Crystal; Space group; Functional; Density [g/cm³]; Energy above competing phases [meV/atom]; Cohesive energy [eV/atom]; States at Fermi level [per eV per atom]
GdY3RuI5; P1; r²SCAN; 5.46; 11; 4.16; 0.19
CoPtSi; Pnma; r²SCAN; 12.53; 77; 5.49; 0.37